Simulation summary

Calculations on Ta2MoO6 (space group P-31m) with r²SCAN+U+rVV10 yield a largest local moment of 1.83 Bohr magnetons, a spontaneous magnetization of 0.00 T and a lowest energy among non-FM spin configurations, referenced to FM of -36 meV per magnetic atom. Calculations on Cu2FeS3 (space group Imm2, no. 44) with r2SCAN meta-GGA yield a largest local moment of 3.33 Bohr magnetons, a spontaneous magnetization of 0.00 T, an absolute DOS spin polarization at E_F of 0.00 % and a lowest energy among non-FM spin configurations, referenced to FM of -39 meV per magnetic atom. With r2SCAN meta-GGA, we obtain for CoRh2 (space group Immm, no. 71) a largest local moment of 2.27 Bohr magnetons, a spontaneous magnetization of 1.14 T, an absolute DOS spin polarization at E_F of 15 % and a lowest energy among non-FM spin configurations, referenced to FM of 19 meV per magnetic atom. Calculations on AuBe5-type UPt5 with r2SCAN meta-GGA (remark: the magnetic order is undecided) yield a largest local moment of 1.62 Bohr magnetons, a spontaneous magnetization of 0.14 T and an absolute DOS spin polarization at E_F of 4 %. Calculations on Pd3Ag (space group Pm-3m) with r2SCAN meta-GGA (remark: the magnetic order is undecided) yield a largest local moment of 0.20 Bohr magnetons, a spontaneous magnetization of 0.11 T, an absolute DOS spin polarization at E_F of 15 % and a lowest energy among non-FM spin configurations, referenced to FM of 1 meV per magnetic atom. With r2SCAN meta-GGA, we obtain for Li2MnTe2 (space group R3m, no. 160) a largest local moment of 4.33 Bohr magnetons, a spontaneous magnetization of 0.00 T and a lowest energy among non-FM spin configurations, referenced to FM of -37.3 meV per magnetic atom. With r²SCAN+rVV10, we obtain for GdIn31As32 (space group P-43m, no. 215) (remark: the magnetic order is undecided) a largest local moment of 7.02 Bohr magnetons, a spontaneous magnetization of 0.05 T and a lowest energy among non-FM spin configurations, referenced to FM of 0.0 meV per magnetic atom. With r2SCAN meta-GGA, we obtain for Ta4FeRu2 (space group I4/mmm, no. 139) (remark: the magnetic order is undecided) a largest local moment of 1.78 Bohr magnetons, a spontaneous magnetization of 0.11 T, an absolute DOS spin polarization at E_F of 12 % and a lowest energy among non-FM spin configurations, referenced to FM of 4 meV per magnetic atom.